First-principles data

According to PBE+D3(BJ), ordered MoS1.5Te0.5 (Pmn21, no. 31) (remark: doubtful) has an electron effective mass m* of 0.53 m₀.
According to GGA-PBEsol, ZrSiC2 (P63mc, no. 186) has an electron effective mass m* of 0.22 m₀.
According to GGA-PBE, SrCaC2O6 (Pmc21, no. 26) ((001)-plane biaxial strain: +2.25%) (remark: doubtful) has an electron effective mass m* of 1.26 m₀.
At the GGA-PBE level, ordered Hf0.5Zr0.5O2 (P21/m, no. 11) ((010)-plane biaxial strain: -0.5%) (remark: doubtful: the differences between the cells may be largely numerical noise or rounding) shows an electron effective mass m* of 0.88 m₀.
At the r²SCAN level, Ba3Ti2SnO9 (Cmmm) (at 10 GPa) shows an electron effective mass m* of 1.89 m₀.
According to DFT-LDA, ordered MoSe1.5Te0.5 (P3m1, no. 156) ((0001)-plane biaxial strain: +1%) has an electron effective mass m* of 0.55 m₀.
According to optB88-vdW, ordered PbS0.375Se0.625 (Pm, no. 6) (remark: doubtful) has an electron effective mass m* of 0.14 m₀.
At the GGA-PBEsol level, In2Ga3AlN6 (Cm, no. 8) ((001)-plane biaxial strain: +3%) shows an electron effective mass m* of 0.11 m₀.
According to LAK, cubic double perovskite MgSr2TeO6 has an electron effective mass m* of 0.39 m₀.
According to DFT-LDA, ScLuAl2O6 (P-3m1, no. 164) has an electron effective mass m* of 0.43 m₀.
At the GGA-PBE level, Lu2InGaO6 (P-3m1, no. 164) shows an electron effective mass m* of 0.25 m₀.
At the GGA-PBE level, Li2TaNbS6 (R3, no. 146) ((0001)-plane biaxial strain: -2%) shows an electron effective mass m* of 0.61 m₀.
At the GGA-PBE level, CdSnO3 (R32) (+3% biaxial strain in the (11-20) plane, other dimensions held) (remark: doubtful: the gap is so narrow that the bands may be inverted) shows an electron effective mass m* of 0.12 m₀.
According to rev-vdW-DF2, Cs2Ca2Cl5Br (Cmmm) has an electron effective mass m* of 0.37 m₀.
At the GGA-PBE level, CdZn4Se5 (I-4m2) (+2.4% biaxial strain in the (001) plane, other dimensions held) shows an electron effective mass m* of 0.07 m₀.
At the GGA-PBE level, ordered Mg0.5Zn0.5O (R3m, no. 160) (P = 2 GPa) shows an electron effective mass m* of 0.24 m₀.